Computed values

We ran r2SCAN molecular dynamics on one impact of a neutral 25 eV Ar atom on Si(111) surface terminated by one H per top-layer Si, after replacement of 7.8 per nm² of the H by Br (0° incidence (along the normal), aimed 0.1 Å from the top Si atom, passing an Br 2.2 Å above the top at 0.10 Å and an Si at the top at 0.10 Å, slab temperature 0 K, depths from the uppermost host atom, positive into the slab) (remark: one trajectory, not a mean) and found that its ΔPE at 1.2 fs is -0.02 eV, its ΔPE at 7.1 fs is 0.02 eV, its ΔPE at 13 fs is 0.65 eV, its ΔPE at 19.2 fs is 5.33 eV, its ΔPE at 26.8 fs is 17.80 eV and its ΔPE at 33.9 fs is 6.82 eV. We ran r2SCAN molecular dynamics on one impact of a neutral 35 eV Ar atom on non-crystalline SiO₂ with Si-CH₃ groups at 4.1 per nm² (0° incidence, line of flight 0.98 Å from a H atom sitting 1.2 Å above the top and 1.54 Å from another H atom sitting 1.4 Å above the top, T_slab = 0 K, depths below the topmost host atom (negative above)) (remark: the total energy wasn't well conserved; one trajectory, not a mean; a learned potential made the glass) and found that its ΔPE at 36.3 fs is 8.88 eV, its ΔPE at 40.5 fs is 10.96 eV, its ΔPE at 91.6 fs is 14.14 eV, its ΔPE at 221.8 fs is 13.27 eV, its ΔPE at 327.3 fs is 10.97 eV and its ΔPE at 485.2 fs is 7.80 eV. When the recoil ejection of O from the surface of O-substituted TiN(100) (1.4 O per nm² on N sites), initially bare (single trajectory, O bonded to 5 Ti atoms of the slab and 0.14 Å lower than the highest atom, given 8.929 eV of kinetic energy along the outward normal, 0.71 nm² supercell, T = 0 K) is calculated with r2SCAN molecular dynamics, the ΔPE at 55.32 fs is 7.69 eV and the ΔPE at 71.9 fs is 7.67 eV. We ran r2SCAN molecular dynamics on the recoil ejection of ZnCl from the surface of (10-10) surface of wurtzite ZnO, originally clean, then Cl-substituted (O replaced by 2 Cl, 1.5 per nm²) (outward-normal kick to the whole ZnCl group incl. shared ligands, 2 Zn-O, 1 Zn-Cl and 2 Cl-Zn bonds to the surface, Zn 2.85 Å below the highest atom, 1.34 nm² cell, 0 K, one trajectory, 6.541 eV recoil) and found that its ΔPE at 15.69 fs is 0.99 eV, its ΔPE at 33.17 fs is 1.86 eV, its ΔPE at 51.17 fs is 2.44 eV, its ΔPE at 72.17 fs is 3.37 eV, its ΔPE at 99.17 fs is 3.47 eV and its ΔPE at 129.17 fs is 4.00 eV. We ran r2SCAN molecular dynamics on one impact of a neutral 50 eV Ar atom on β polymorph of Si₃N₄ with 6.0 OH and 6.0 NH per nm² on its (0001) facet (along the surface normal, aiming point 0.1 Å from the uppermost Si atom, trajectory missing O 1.2 Å above the top by 0.96 Å and H 1.1 Å above the top by 1.84 Å, 0 K slab, depth d > 0 below the host's highest atom, d < 0 above it) (remark: one trajectory, not a mean) and found that its ΔPE at 0.8 fs is -0.01 eV, its ΔPE at 5 fs is 0.14 eV, its ΔPE at 9.2 fs is 1.51 eV, its ΔPE at 13.4 fs is 7.39 eV, its ΔPE at 18.9 fs is 10.62 eV and its ΔPE at 25.7 fs is 21.67 eV. When one impact of a neutral 25 eV F atom on pristine Cu(111) (normal incidence, aimed 0.1 Å from the topmost Cu atom, impact parameters 0.10 Å to top-layer Cu and 1.36 Å to Cu lying 2.1 Å below the top, slab temperature 0 K, depth measured from the topmost host atom (negative above it)) is calculated with r2SCAN molecular dynamics (remark: the pseudopotentials make the closest collision's repulsion too low; one trajectory, not a mean), the ΔPE at 575.2 fs is 3.40 eV. When one impact of a neutral 50 eV Kr atom on fluorinated monoclinic HfO2(-111), with 18.3 F per nm² (incident along the normal, on a line that passes 1.14 Å from F 1.0 Å above the top and 1.30 Å from Hf 0.5 Å below the top, slab at 0 K, depths below the host's highest atom, negative above it) is calculated with r2SCAN molecular dynamics (remark: one trajectory, not a mean), the ΔPE at 39.3 fs is 20.73 eV, the ΔPE at 44.7 fs is 19.14 eV, the ΔPE at 97.2 fs is 29.01 eV, the ΔPE at 160.2 fs is 29.83 eV, the ΔPE at 232.2 fs is 19.98 eV and the ΔPE at 274.2 fs is 20.96 eV. We ran r2SCAN molecular dynamics on one impact of a neutral 15 eV Ar atom on clean MgO(100) (normally incident, impact parameters 1.09 Å (O, at the top) and 1.11 Å (Mg, at the top), 0 K, depth zero at the highest host atom, positive inward, negative outward) (remark: the total energy wasn't well conserved; one trajectory, not a mean) and found that its ΔPE at 1.3 fs is -0.03 eV, its ΔPE at 8.9 fs is -0.04 eV, its ΔPE at 16.6 fs is 0.15 eV, its ΔPE at 24.3 fs is 1.57 eV, its ΔPE at 33.2 fs is 6.84 eV and its ΔPE at 35.5 fs is 7.77 eV.